Calculated properties

Compound  Symmetry  Case  Functional  Result
Sr2SnTe4  Ama2  -  r2SCAN+rVV10  shortest Sn–Te distance 2.75 Å; shortest Sr–Te distance 3.25 Å
HfZr6In5  P2/m  -  DFT-r2SCAN  Im ε_inter at ħω = 0.5 eV 87; Im ε_inter at ħω = 0.75 eV 55; Im ε_inter at ħω = 1 eV 41; Im ε_inter at ħω = 1.25 eV 26; Im ε_inter at ħω = 1.5 eV 24; Im ε_inter at ħω = 2 eV 18
BiMnSe2  R-3m  -  r2SCAN+rVV10  product of resistivity and electron mean free path along the least favourable axis 26.3 ×10⁻¹⁶ Ω m²; degree of transport spin polarisation 14 %
Tl3Cu2PdF9  P-3m1  -  DFT-r2SCAN  shortest Cu–F distance 2.03 Å; shortest Pd–F distance 2.16 Å; shortest Tl–F distance 2.92 Å
CsCuBr2Cl  I4/mmm  -  r2SCAN+rVV10  n-type DOS effective mass 1.9 m₀; N_C (300 K) 6.5e+19 cm^-3; energy separation to the next conduction band 4.03 eV; hole mass 0.32 m₀; hole DOS effective mass 1.6 m₀; effective density of states at the valence band edge at 300 K 5.3e+19 cm^-3
Pd8Pt2Cu  C2/m  -  DFT-r2SCAN  average volume per atom 14.7 A^3/atom
Pd2CuSb  Fm-3m  -  DFT-r2SCAN  bulk modulus K 142 GPa
Ti5Sb3S  P6_3/mcm  -  DFT-r2SCAN  principal component of the electric field gradient at the antimony site 17.9 ×10²¹ V/m²; EFG asymmetry parameter η at the Sb site 0.35; absolute value of the nuclear quadrupole coupling constant of antimony 234 MHz; highest-frequency Sb NQR line 68.7 MHz; principal component of the electric field gradient at the sulfur site -1.90 ×10²¹ V/m²; EFG asymmetry parameter η at the S site 0.00
Y2MgIn9  P4/mmm  -  DFT-r2SCAN  bulk modulus K 55 GPa
Hf2Co12Si7  P-6  -  DFT-r2SCAN  magnetic moment per atom 0.25 Bohr magnetons per atom
PaNH2  Pmmn  -  r2SCAN with spin–orbit coupling  spin splitting of the valence band 0.00 meV; VB spin-splitting coefficient α 0.00 eV Å; spin splitting Δ_CB 0.00 meV; conduction-band spin-splitting constant α 0.00 eV Å
strontium orthogermanate (Sr2GeO4)  Fddd  -  DFT-r2SCAN  bulk modulus K 87 GPa
NaInHfCl6  P-31c  -  r2SCAN+rVV10  average QTAIM atomic volume of Na 9.1 Å³; average QTAIM atomic volume of In 30.8 Å³; average QTAIM atomic volume of Hf 11.5 Å³; average QTAIM atomic volume of Cl 34.0 Å³
VNi6Rh2  C2/m  -  DFT-r2SCAN  unscreened plasma frequency 3.57 eV; rms band velocity at the Fermi level 2.49 ×10⁵ m/s; product of electrical resistivity ρ and carrier mean free path λ 11.1 ×10⁻¹⁶ Ω m²; minimum plasma frequency 3.40 eV; largest principal plasma frequency 3.88 eV; best-axis ρλ 10.2 ×10⁻¹⁶ Ω m²
Y3Cu4B4C3  I4/mmm  -  DFT-r2SCAN  real part of the dielectric function at 633 nm 0.02; imaginary part of the dielectric function at 633 nm 12
YPdAuIn  F-43m  197Au Mössbauer parameters  DFT-r2SCAN  QS(Au) 0.00 mm/s
Mg2Ag2Au3  C2/m  -  DFT-r2SCAN  shear modulus 34.5 GPa; Young modulus 93.0 GPa; negative ratio of transverse to axial strain 0.35; density 11.6 g/cc; K 102 GPa; elastic anisotropy (universal index) 1.1
K2Ca2PoO6  C2/m  -  DFT-HSE06  calculated E_g 3.21 eV
NiRh2Te4  Fd-3m  -  DFT-r2SCAN  mean Bader charge on nickel atoms 0.02 e; mean Bader charge on rhodium atoms -0.18 e; mean Bader charge on tellurium atoms 0.09 e
Pr5Sn4  Pnma  -  DFT-r2SCAN  mean Bader charge on praseodymium atoms 1.36 e; mean Bader charge on tin atoms -1.70 e
Sr3In9Ge2  Immm  -  DFT-r2SCAN  real part of the dielectric function at 633 nm -7.1; imaginary part of the dielectric function at 633 nm 23
EuMnSbF  P4/nmm  -  DFT-r2SCAN  band gap pressure coefficient -19.1 meV/GPa; calculated dE_g/d ln V 0.95 eV; calculated volume deformation potential of the minimum direct band gap 0.90 eV; fractional change in magnetic moment per fractional change in volume 0.16; K 49.9 GPa
Pd6Cu2In  C2/m  -  DFT-r2SCAN  calculated E_g 0.00 eV
ordered Hf0.25Zr0.75P  Pm-3m  -  DFT-r2SCAN  L* value 67; CIELAB a* 2; CIELAB b* -4; chroma in the CIE L*a*b* colour space 4